Simulation summary

1. Hf4Co3Al16 (P4/mmm, #123): r²SCAN intraband plasma frequency 3.22 eV, root-mean-square Fermi velocity 4.31 ×10⁵ m/s, ρλ 22.4 ×10⁻¹⁶ Ω m², smallest principal plasma frequency 2.16 eV, maximum plasma energy ħω_p 3.63 eV, best-axis ρλ 17.9 ×10⁻¹⁶ Ω m²
2. LaY3Co (Pm-3m, #221): r²SCAN intraband plasma frequency 2.50 eV, root-mean-square Fermi velocity 2.44 ×10⁵ m/s, ρλ 21.0 ×10⁻¹⁶ Ω m²
3. MnRu3 (Imm2, #44): r²SCAN intraband plasma frequency 4.61 eV, root-mean-square Fermi velocity 3.76 ×10⁵ m/s, ρλ 9.46 ×10⁻¹⁶ Ω m², smallest principal plasma frequency 3.41 eV, maximum plasma energy ħω_p 5.14 eV, best-axis ρλ 7.97 ×10⁻¹⁶ Ω m²
4. Ba3Pd3Cu (C2/m, #12): r²SCAN intraband plasma frequency 2.50 eV, root-mean-square Fermi velocity 4.57 ×10⁵ m/s, ρλ 39.0 ×10⁻¹⁶ Ω m², smallest principal plasma frequency 2.13 eV, maximum plasma energy ħω_p 2.98 eV, best-axis ρλ 29.5 ×10⁻¹⁶ Ω m²
5. PdAuSn4 (P21/c, #14): r²SCAN intraband plasma frequency 4.67 eV, root-mean-square Fermi velocity 7.07 ×10⁵ m/s, ρλ 17.3 ×10⁻¹⁶ Ω m², smallest principal plasma frequency 4.10 eV, maximum plasma energy ħω_p 5.55 eV, best-axis ρλ 13.9 ×10⁻¹⁶ Ω m²
6. YCo2Zn5 (Immm, #71): r²SCAN intraband plasma frequency 3.74 eV, root-mean-square Fermi velocity 4.64 ×10⁵ m/s, ρλ 17.1 ×10⁻¹⁶ Ω m², smallest principal plasma frequency 3.18 eV, maximum plasma energy ħω_p 4.41 eV, best-axis ρλ 12.8 ×10⁻¹⁶ Ω m²
7. VMoRh6 (P4/mmm, #123): r²SCAN intraband plasma frequency 5.45 eV, root-mean-square Fermi velocity 5.15 ×10⁵ m/s, ρλ 9.14 ×10⁻¹⁶ Ω m², smallest principal plasma frequency 5.22 eV, maximum plasma energy ħω_p 5.56 eV, best-axis ρλ 8.88 ×10⁻¹⁶ Ω m²
8. Y3CoRh (P21/m, #11): r²SCAN intraband plasma frequency 1.66 eV, root-mean-square Fermi velocity 1.90 ×10⁵ m/s, ρλ 36.8 ×10⁻¹⁶ Ω m², smallest principal plasma frequency 1.58 eV, maximum plasma energy ħω_p 1.74 eV, best-axis ρλ 35.1 ×10⁻¹⁶ Ω m²
9. NiCuZn4 (C2/m, #12): r²SCAN intraband plasma frequency 7.13 eV, root-mean-square Fermi velocity 9.55 ×10⁵ m/s, ρλ 9.51 ×10⁻¹⁶ Ω m², smallest principal plasma frequency 6.42 eV, maximum plasma energy ħω_p 7.68 eV, best-axis ρλ 8.36 ×10⁻¹⁶ Ω m²
10. Sc3PtIn3Sn2 (P-62m, #189): r²SCAN intraband plasma frequency 3.23 eV, root-mean-square Fermi velocity 3.61 ×10⁵ m/s, ρλ 19.2 ×10⁻¹⁶ Ω m², smallest principal plasma frequency 2.53 eV, maximum plasma energy ħω_p 3.53 eV, best-axis ρλ 16.5 ×10⁻¹⁶ Ω m²
11. LaCuIn5 (P4/mmm, #123): r²SCAN intraband plasma frequency 5.44 eV, root-mean-square Fermi velocity 8.09 ×10⁵ m/s, ρλ 14.5 ×10⁻¹⁶ Ω m², smallest principal plasma frequency 5.01 eV, maximum plasma energy ħω_p 5.64 eV, best-axis ρλ 13.9 ×10⁻¹⁶ Ω m²
12. Ir4PdB4 (P-1, #2): r²SCAN intraband plasma frequency 3.17 eV, root-mean-square Fermi velocity 3.79 ×10⁵ m/s, ρλ 20.6 ×10⁻¹⁶ Ω m², smallest principal plasma frequency 2.58 eV, maximum plasma energy ħω_p 3.61 eV, best-axis ρλ 16.3 ×10⁻¹⁶ Ω m²
13. Sr2PdBi2 (C2/m, #12): r2SCAN+rVV10 intraband plasma frequency 2.61 eV, root-mean-square Fermi velocity 3.65 ×10⁵ m/s, ρλ 30.6 ×10⁻¹⁶ Ω m², smallest principal plasma frequency 1.99 eV, maximum plasma energy ħω_p 2.88 eV, best-axis ρλ 25.4 ×10⁻¹⁶ Ω m²
14. Zr3Te4S2 (P3m1, #156): r2SCAN+rVV10 intraband plasma frequency 1.55 eV, root-mean-square Fermi velocity 4.68 ×10⁵ m/s, ρλ 106 ×10⁻¹⁶ Ω m², smallest principal plasma frequency 0.12 eV, maximum plasma energy ħω_p 1.90 eV, best-axis ρλ 70.6 ×10⁻¹⁶ Ω m²
15. CoZn (P4/nmm, #129): r²SCAN intraband plasma frequency 6.87 eV, root-mean-square Fermi velocity 6.07 ×10⁵ m/s, ρλ 8.56 ×10⁻¹⁶ Ω m², smallest principal plasma frequency 6.33 eV, maximum plasma energy ħω_p 7.13 eV, best-axis ρλ 7.35 ×10⁻¹⁶ Ω m²
16. Sc2TiPtN (P4/mmm, #123): r²SCAN intraband plasma frequency 3.46 eV, root-mean-square Fermi velocity 3.78 ×10⁵ m/s, ρλ 17.2 ×10⁻¹⁶ Ω m², smallest principal plasma frequency 2.19 eV, maximum plasma energy ħω_p 5.12 eV, best-axis ρλ 8.35 ×10⁻¹⁶ Ω m²